Computed values

## monoclinic (P21/c) ZrO2 with Ge on 3.12% of the cation sites and Sn on 3.12% of the cation sites, stress-free, one quasi-random Zr30GeSnO64 cell
HSE06 results
one third of the trace of the static dielectric tensor at fixed strain: 19.3
lowest principal static dielectric constant at constant strain: 16.4
median principal value of the static relative permittivity tensor, constant strain: 19.7
highest principal static relative permittivity at constant strain: 21.7

## vacancy-compensated Tm-doped Pca2₁ Hf₀.₅Zr₀.₅O₂, Tm on 12.5% of cation sites and vacancies on 3.12% of O sites, zero external stress, random alloy modelled by one Hf₁₄Zr₁₄Tm₄O₆₂ SQS
PBEsol results
one third of the trace of the static dielectric tensor at fixed strain: 25.7
ε11^S (static, a = long axis): 21.5
ε22(0), electronic plus ionic, at fixed strain: 25.8
εc at fixed strain (static, polar axis): 29.7

## TiO₂ (anatase, 16 f.u.) with Ti partially replaced by 1 Be and 1 W, lowest in energy of the arrangements tried, relaxed to σij = 0, P1 space group, ideal anatase frame with a ≤ b, one domain, fixed-strain response at 0 K
PBEsol results
remark: the same calculation in r2SCAN+rVV10 missed its lab check; the cell is polar, so this may be a frozen ferroelectric's response
directionally averaged static relative permittivity εr: 48.7
static dielectric constant ε0 in the a direction: 57.2
total (electronic + ionic) dielectric constant along b: 62.3
static dielectric constant along c: 26.6

## polar orthorhombic Hf₀.₅Zr₀.₅O₂ (space group Pca2_1) with 9.38% of the cations replaced by Sc and 9.38% by P, zero external stress, random alloy modelled by one Hf₁₃Zr₁₃Sc₃P₃O₆₄ SQS
LDA results
one third of the trace of the static dielectric tensor at fixed strain: 24.1
ε11^S (static, a = long axis): 19.8
ε22(0), electronic plus ionic, at fixed strain: 25.5
εc at fixed strain (static, polar axis): 26.9

## tetragonal polymorph of Hf₀.₅Zr₀.₅O₂ (P42/nmc) with 6.25% of its cation sites taken by Mg and 6.25% by W, zero external stress, random alloy modelled by one Hf₁₄Zr₁₄Mg₂W₂O₆₄ SQS
LDA results
remark: the same calculation in r2SCAN+rVV10 missed its lab check; the tetragonal cell is distorted, and is tetragonal only on average
one third of the trace of the static dielectric tensor at fixed strain: 42.0
lowest principal static dielectric constant at constant strain: 20.5
median principal value of the static relative permittivity tensor, constant strain: 45.5
highest principal static relative permittivity at constant strain: 60.0

## P42/nmc tetragonal Hf₀.₅Zr₀.₅O₂, Ag on 6.25% of cation sites, compensating O vacancies on 4.69% of O sites, zero external stress, random alloy modelled by one Hf₁₅Zr₁₅Ag₂O₆₁ SQS
r2SCAN results
remark: the same calculation in r2SCAN+rVV10 missed its lab check; the tetragonal cell is distorted, and is tetragonal only on average
one third of the trace of the static dielectric tensor at fixed strain: 29.2
lowest principal static dielectric constant at constant strain: 25.2
median principal value of the static relative permittivity tensor, constant strain: 28.8
highest principal static relative permittivity at constant strain: 33.6

## monoclinic (P21/c) Hf0.5Zr0.5O2 with La on 6.25% of the cation sites, Y on 6.25% of the cation sites and compensating vacancies on 3.12% of the O sites, stress-free, one quasi-random Hf14Zr14La2Y2O62 cell
r2SCAN+rVV10 results
one third of the trace of the static dielectric tensor at fixed strain: 19.5
lowest principal static dielectric constant at constant strain: 16.7
median principal value of the static relative permittivity tensor, constant strain: 20.4
highest principal static relative permittivity at constant strain: 21.4

## monoclinic ZrO₂ (P21/c) alloyed with Zn and W at 6.25% and 6.25% of the metal sites, respectively, zero external stress, random alloy modelled by one Zr₂₈Zn₂W₂O₆₄ SQS
r2SCAN results
one third of the trace of the static dielectric tensor at fixed strain: 21.7
lowest principal static dielectric constant at constant strain: 17.7
median principal value of the static relative permittivity tensor, constant strain: 23.0
highest principal static relative permittivity at constant strain: 24.3

## tetragonal (P42/nmc) ZrO2 with Al on 6.25% of the cation sites and Cl on 3.12% of the anion sites, stress-free, one quasi-random Zr30Al2O62Cl2 cell
HSE06 results
remark: the same calculation in r2SCAN+rVV10 missed its lab check; the tetragonal cell is distorted, and is tetragonal only on average
one third of the trace of the static dielectric tensor at fixed strain: 37.8
lowest principal static dielectric constant at constant strain: 18.3
median principal value of the static relative permittivity tensor, constant strain: 47.2
highest principal static relative permittivity at constant strain: 47.9

## Sr₄Ti₃O₁₀ in the Ruddlesden-Popper structure with lanthanum and sodium dopants on strontium sites (2 La and 2 Na in 2 formula units), lowest arrangement found, stress-free, space group Pc, the ideal Ruddlesden-Popper cell's axes a ≤ b, single domain at 0 K and fixed strain
LDA results
remark: the same calculation in r2SCAN+rVV10 missed its lab check; the Ruddlesden-Popper cell can't hold tilts that may lower it; the cell is polar, so this may be a frozen ferroelectric's response; its symmetry isn't settled
directionally averaged static relative permittivity εr: 66.8
static dielectric constant ε0 in the a direction: 89.9
total (electronic + ionic) dielectric constant along b: 89.9
static dielectric constant along c: 20.6

## monoclinic ZrO₂ (P21/c) alloyed with Ga and V at 3.12% and 3.12% of the metal sites, respectively, zero external stress, random alloy modelled by one Zr₃₀GaVO₆₄ SQS
HSE06 results
one third of the trace of the static dielectric tensor at fixed strain: 20.4
lowest principal static dielectric constant at constant strain: 16.8
median principal value of the static relative permittivity tensor, constant strain: 21.0
highest principal static relative permittivity at constant strain: 23.4

## strontium-doped tetragonal ZrO₂ (P42/nmc), 3.12% of cation sites, with O vacancies on 1.56% (compensating) plus 3.12% (uncompensated) of O sites, zero external stress, random alloy modelled by one Zr₃₁SrO₆₁ SQS
r2SCAN+rVV10 results
remark: this method missed its lab check
one third of the trace of the static dielectric tensor at fixed strain: 47.2
lowest principal static dielectric constant at constant strain: 21.5
median principal value of the static relative permittivity tensor, constant strain: 57.1
highest principal static relative permittivity at constant strain: 63.0

## BaTiO₃ (perovskite, 8 f.u. cell, 2 Ca in place of Ba, 2 Zr in place of Ti), one quasi-random cell, stress-free, space group Cm, pseudocubic axes a ≤ b ≤ c, single domain at 0 K and fixed strain
r2SCAN+rVV10 with PBEsol's Born charges and ε∞ results
remark: this method missed its lab check; functionals disagree over twofold along one direction; the cell is polar, so this may be a frozen ferroelectric's response; its symmetry isn't settled
directionally averaged static relative permittivity εr: 47.8
static dielectric constant ε0 in the a direction: 58.5
total (electronic + ionic) dielectric constant along b: 58.5
static dielectric constant along c: 26.4

## P42/nmc tetragonal HfO₂, Y on 12.5% of cation sites, compensating O vacancies on 3.12% of O sites, coherent with the (111) plane of the polar phase at -2% biaxial strain, in its own most stable orientation, one SQS supercell (Hf₂₈Y₄O₆₂)
PBEsol results
remark: the same calculation in r2SCAN+rVV10 missed its lab check; the tetragonal cell is distorted, and is tetragonal only on average
one third of the trace of the static dielectric tensor at fixed strain: 41.1
strain-clamped static relative permittivity normal to the film, c axis at about 55° to the normal: 56.9
lowest principal static dielectric constant at constant strain: 25.6
median principal value of the static relative permittivity tensor, constant strain: 34.0
highest principal static relative permittivity at constant strain: 63.8

## rutile TiO₂–SnO₂ with (101) superlattice ordering, 3 and 1 cation planes in turn, stress-free, space group Pc, the ideal rutile cell's axes, single domain at 0 K and fixed strain
r2SCAN+rVV10 with PBEsol's Born charges and ε∞ results
remark: this method missed its lab check; the rutile cell can't hold a distortion that may lower it; a very soft mode makes the permittivity uncertain normal to the layers; functionals disagree on whether it's polar; undoped rutile TiO2 comes out much too soft
directionally averaged static relative permittivity εr: 264
static permittivity ε⊥ perpendicular to the layers: 44.9
static dielectric constant ε0 in the a direction: 424
total (electronic + ionic) dielectric constant along b: 100
static dielectric constant along c: 266

## tetragonal polymorph of HfO₂ (P42/nmc) with 3.12% of its cation sites taken by Ca and 6.25% by Ta, zero external stress, random alloy modelled by one Hf₂₉Ta₂CaO₆₄ SQS
PBEsol results
remark: the same calculation in r2SCAN+rVV10 missed its lab check; the tetragonal cell is distorted, and is tetragonal only on average
one third of the trace of the static dielectric tensor at fixed strain: 30.1
lowest principal static dielectric constant at constant strain: 25.7
median principal value of the static relative permittivity tensor, constant strain: 31.8
highest principal static relative permittivity at constant strain: 32.8